With r2SCAN, we obtain for tetragonal Ca2 Ir3 P4 Rh1 (P-4m2, No. 115) (remark: metallic, and in good metals electrons carry most of the heat) a Pugh's ductility index (B/G) of 2.66, a longitudinal sound velocity vL of 5.29 km/s, a shear-wave speed cs of 2.65 km/s, a mean sound velocity vm of 2.97 km/s, a ΘD of 350 K and an amorphous limit of the lattice thermal conductivity of 0.92 W/mK.
Calculations on monoclinic Co1 Ni1 O8 P2 (P2₁/m, No. 11) with r2SCAN+U yield a Pugh's ductility index (B/G) of 1.24, a longitudinal sound velocity vL of 6.06 km/s, a shear-wave speed cs of 3.78 km/s, a mean sound velocity vm of 4.16 km/s, a ΘD of 561 K and an amorphous limit of the lattice thermal conductivity of 1.6 W/mK.
With r2SCAN+U, we obtain for ZnNiHfO4 (Imma) a Pugh's ductility index (B/G) of 2.53, a longitudinal sound velocity vL of 5.83 km/s, a shear-wave speed cs of 2.97 km/s, a mean sound velocity vm of 3.33 km/s, a ΘD of 439 K and an amorphous limit of the lattice thermal conductivity of 1.3 W/mK.
With r2SCAN, we obtain for orthorhombic B4 Ca2 Ir2 Rh3 (Fmmm, No. 69) (remark: metallic, and in good metals electrons carry most of the heat) a Pugh's ductility index (B/G) of 1.91, a longitudinal sound velocity vL of 5.88 km/s, a shear-wave speed cs of 3.26 km/s, a mean sound velocity vm of 3.64 km/s, a ΘD of 452 K and an amorphous limit of the lattice thermal conductivity of 1.2 W/mK.
Calculations on Ca2MgTeO6 (P21/c) with r2SCAN yield a Pugh's ductility index (B/G) of 1.71, a longitudinal sound velocity vL of 7.32 km/s, a shear-wave speed cs of 4.20 km/s, a mean sound velocity vm of 4.66 km/s, a ΘD of 612 K and an amorphous limit of the lattice thermal conductivity of 1.7 W/mK.
With r2SCAN, we obtain for SrGa2Al3 (C2/m) (remark: metallic, and in good metals electrons carry most of the heat) a Pugh's ductility index (B/G) of 1.94, a longitudinal sound velocity vL of 4.92 km/s, a shear-wave speed cs of 2.72 km/s, a mean sound velocity vm of 3.03 km/s, a ΘD of 328 K and an amorphous limit of the lattice thermal conductivity of 0.76 W/mK.
Calculations on orthorhombic Al5 Ni3 Zr2 (Cmc2₁, No. 36) with r2SCAN (remark: metallic, and in good metals electrons carry most of the heat) yield a Pugh's ductility index (B/G) of 1.87, a longitudinal sound velocity vL of 6.57 km/s, a shear-wave speed cs of 3.67 km/s, a mean sound velocity vm of 4.08 km/s, a ΘD of 492 K and an amorphous limit of the lattice thermal conductivity of 1.3 W/mK.
With r2SCAN+rVV10, we obtain for trigonal Bi2 Sr2 Te5 (P-3m1, No. 164) a Pugh's ductility index (B/G) of 1.64, a longitudinal sound velocity vL of 3.05 km/s, a shear-wave speed cs of 1.77 km/s, a mean sound velocity vm of 1.96 km/s, a ΘD of 177 K and an amorphous limit of the lattice thermal conductivity of 0.34 W/mK.
With r2SCAN, we obtain for Ti4Ru5Si (P4/mmm) (remark: metallic, and in good metals electrons carry most of the heat) a Pugh's ductility index (B/G) of 1.95, a longitudinal sound velocity vL of 6.87 km/s, a shear-wave speed cs of 3.79 km/s, a mean sound velocity vm of 4.23 km/s, a ΘD of 522 K and an amorphous limit of the lattice thermal conductivity of 1.4 W/mK.
With r2SCAN, we obtain for YCoIn2 (Cmcm) (remark: metallic, and in good metals electrons carry most of the heat) a Pugh's ductility index (B/G) of 2.12, a longitudinal sound velocity vL of 4.09 km/s, a shear-wave speed cs of 2.20 km/s, a mean sound velocity vm of 2.46 km/s, a ΘD of 265 K and an amorphous limit of the lattice thermal conductivity of 0.62 W/mK.
Calculations on tetragonal Au4 Sb1 Sn3 (I4/mmm, No. 139) with r2SCAN (remark: metallic, and in good metals electrons carry most of the heat) yield a Pugh's ductility index (B/G) of 5.26, a longitudinal sound velocity vL of 3.06 km/s, a shear-wave speed cs of 1.19 km/s, a mean sound velocity vm of 1.35 km/s, a ΘD of 141 K and an amorphous limit of the lattice thermal conductivity of 0.37 W/mK.
With r2SCAN, we obtain for monoclinic Ag1 F4 Li1 (C2/c, No. 15) a Pugh's ductility index (B/G) of 1.86, a longitudinal sound velocity vL of 4.00 km/s, a shear-wave speed cs of 2.24 km/s, a mean sound velocity vm of 2.49 km/s, a ΘD of 324 K and an amorphous limit of the lattice thermal conductivity of 0.90 W/mK.
Calculations on tetragonal Ir2 Mn1 W1 (P4/mmm, No. 123) with r2SCAN (remark: metallic, and in good metals electrons carry most of the heat) yield a Pugh's ductility index (B/G) of 1.62, a longitudinal sound velocity vL of 5.29 km/s, a shear-wave speed cs of 3.08 km/s, a mean sound velocity vm of 3.41 km/s, a ΘD of 421 K and an amorphous limit of the lattice thermal conductivity of 1.1 W/mK.
With r2SCAN, we obtain for SrLaC4 (C2/m) (remark: metallic, and in good metals electrons carry most of the heat) a Pugh's ductility index (B/G) of 2.14, a longitudinal sound velocity vL of 5.27 km/s, a shear-wave speed cs of 2.83 km/s, a mean sound velocity vm of 3.16 km/s, a ΘD of 359 K and an amorphous limit of the lattice thermal conductivity of 0.89 W/mK.
With r2SCAN, we obtain for rhombohedral Co4 Fe3 (R-3m, No. 166) (remark: metallic, and in good metals electrons carry most of the heat) a Pugh's ductility index (B/G) of 1.70, a longitudinal sound velocity vL of 6.51 km/s, a shear-wave speed cs of 3.74 km/s, a mean sound velocity vm of 4.15 km/s, a ΘD of 551 K and an amorphous limit of the lattice thermal conductivity of 1.5 W/mK.
Calculations on rhombohedral As4 S15 Sr9 (R3m, No. 160) with r2SCAN+rVV10 yield a Pugh's ductility index (B/G) of 1.84, a longitudinal sound velocity vL of 4.48 km/s, a shear-wave speed cs of 2.51 km/s, a mean sound velocity vm of 2.80 km/s, a ΘD of 282 K and an amorphous limit of the lattice thermal conductivity of 0.61 W/mK.
Calculations on trigonal Co2 Pt3 Ti4 (P-3m1, No. 164) with r2SCAN (remark: metallic, and in good metals electrons carry most of the heat) yield a Pugh's ductility index (B/G) of 3.30, a longitudinal sound velocity vL of 4.81 km/s, a shear-wave speed cs of 2.24 km/s, a mean sound velocity vm of 2.52 km/s, a ΘD of 305 K and an amorphous limit of the lattice thermal conductivity of 0.86 W/mK.
With r2SCAN+U+rVV10, we obtain for triclinic CrSO₄·5H₂O (P-1, No. 2) a Pugh's ductility index (B/G) of 2.46, a longitudinal sound velocity vL of 5.00 km/s, a shear-wave speed cs of 2.56 km/s, a mean sound velocity vm of 2.87 km/s, a ΘD of 418 K and an amorphous limit of the lattice thermal conductivity of 1.3 W/mK.
With r2SCAN, we obtain for Zr5Ge3O (P63/mcm) (remark: metallic, and in good metals electrons carry most of the heat) a Pugh's ductility index (B/G) of 1.63, a longitudinal sound velocity vL of 6.13 km/s, a shear-wave speed cs of 3.56 km/s, a mean sound velocity vm of 3.95 km/s, a ΘD of 455 K and an amorphous limit of the lattice thermal conductivity of 1.1 W/mK.
Calculations on tetragonal Al1 La1 Mg1 Zn2 (I-4m2, No. 119) with r2SCAN (remark: metallic, and in good metals electrons carry most of the heat) yield a Pugh's ductility index (B/G) of 1.45, a longitudinal sound velocity vL of 5.03 km/s, a shear-wave speed cs of 3.02 km/s, a mean sound velocity vm of 3.34 km/s, a ΘD of 359 K and an amorphous limit of the lattice thermal conductivity of 0.80 W/mK.
Calculations on tetragonal In1 Pt6 Sn1 (P4/mmm, No. 123) with r2SCAN (remark: metallic, and in good metals electrons carry most of the heat) yield a Pugh's ductility index (B/G) of 3.02, a longitudinal sound velocity vL of 4.22 km/s, a shear-wave speed cs of 2.02 km/s, a mean sound velocity vm of 2.27 km/s, a ΘD of 267 K and an amorphous limit of the lattice thermal conductivity of 0.72 W/mK.
With r2SCAN, we obtain for cubic Cr4 Cu1 Mn1 S8 (F-43m, No. 216) (remark: metallic, and in good metals electrons carry most of the heat) a Pugh's ductility index (B/G) of 2.68, a longitudinal sound velocity vL of 5.97 km/s, a shear-wave speed cs of 2.98 km/s, a mean sound velocity vm of 3.34 km/s, a ΘD of 382 K and an amorphous limit of the lattice thermal conductivity of 0.98 W/mK.
With r2SCAN, we obtain for cubic Mn1 Mo1 Sb1 (F-43m, No. 216) (remark: metallic, and in good metals electrons carry most of the heat) a Pugh's ductility index (B/G) of 2.48, a longitudinal sound velocity vL of 5.15 km/s, a shear-wave speed cs of 2.64 km/s, a mean sound velocity vm of 2.95 km/s, a ΘD of 342 K and an amorphous limit of the lattice thermal conductivity of 0.88 W/mK.
With r2SCAN, we obtain for rhombohedral Au2 In1 Mg4 (R-3m, No. 166) (remark: metallic, and in good metals electrons carry most of the heat) a Pugh's ductility index (B/G) of 2.96, a longitudinal sound velocity vL of 3.60 km/s, a shear-wave speed cs of 1.74 km/s, a mean sound velocity vm of 1.95 km/s, a ΘD of 213 K and an amorphous limit of the lattice thermal conductivity of 0.53 W/mK.
Calculations on CaB₂O₄(I) with r2SCAN yield a Pugh's ductility index (B/G) of 2.05, a longitudinal sound velocity vL of 7.16 km/s, a shear-wave speed cs of 3.89 km/s, a mean sound velocity vm of 4.34 km/s, a ΘD of 581 K and an amorphous limit of the lattice thermal conductivity of 1.7 W/mK.
Calculations on Ta4GaC2 (Cmcm) with r2SCAN (remark: metallic, and in good metals electrons carry most of the heat) yield a Pugh's ductility index (B/G) of 2.21, a longitudinal sound velocity vL of 5.32 km/s, a shear-wave speed cs of 2.82 km/s, a mean sound velocity vm of 3.16 km/s, a ΘD of 393 K and an amorphous limit of the lattice thermal conductivity of 1.1 W/mK.
With r2SCAN, we obtain for tetragonal Al3 Ga1 Pt4 Y2 (P-4m2, No. 115) (remark: metallic, and in good metals electrons carry most of the heat) a Pugh's ductility index (B/G) of 4.77, a longitudinal sound velocity vL of 4.23 km/s, a shear-wave speed cs of 1.71 km/s, a mean sound velocity vm of 1.94 km/s, a ΘD of 220 K and an amorphous limit of the lattice thermal conductivity of 0.62 W/mK.
Calculations on tetragonal Mo8 Ti1 (I4/mmm, No. 139) with r2SCAN (remark: metallic, and in good metals electrons carry most of the heat) yield a Pugh's ductility index (B/G) of 2.21, a longitudinal sound velocity vL of 6.48 km/s, a shear-wave speed cs of 3.44 km/s, a mean sound velocity vm of 3.84 km/s, a ΘD of 457 K and an amorphous limit of the lattice thermal conductivity of 1.2 W/mK.
With r2SCAN, we obtain for monoclinic Cr1 Mn1 Nb1 Te4 (Cm, No. 8) a Pugh's ductility index (B/G) of 1.67, a longitudinal sound velocity vL of 3.48 km/s, a shear-wave speed cs of 2.01 km/s, a mean sound velocity vm of 2.23 km/s, a ΘD of 226 K and an amorphous limit of the lattice thermal conductivity of 0.48 W/mK.
Calculations on orthorhombic Ge1 La5 Sn2 (Pbam, No. 55) with r2SCAN (remark: metallic, and in good metals electrons carry most of the heat) yield a Pugh's ductility index (B/G) of 1.97, a longitudinal sound velocity vL of 3.62 km/s, a shear-wave speed cs of 1.99 km/s, a mean sound velocity vm of 2.22 km/s, a ΘD of 205 K and an amorphous limit of the lattice thermal conductivity of 0.41 W/mK.
Calculations on rock salt RbH with r2SCAN+rVV10 yield a Pugh's ductility index (B/G) of 1.43, a longitudinal sound velocity vL of 3.01 km/s, a shear-wave speed cs of 1.81 km/s, a mean sound velocity vm of 2.00 km/s, a ΘD of 201 K and an amorphous limit of the lattice thermal conductivity of 0.42 W/mK.
With r2SCAN, we obtain for CuIn3P2S2 (P-4m2) a Pugh's ductility index (B/G) of 2.35, a longitudinal sound velocity vL of 4.82 km/s, a shear-wave speed cs of 2.51 km/s, a mean sound velocity vm of 2.81 km/s, a ΘD of 292 K and an amorphous limit of the lattice thermal conductivity of 0.67 W/mK.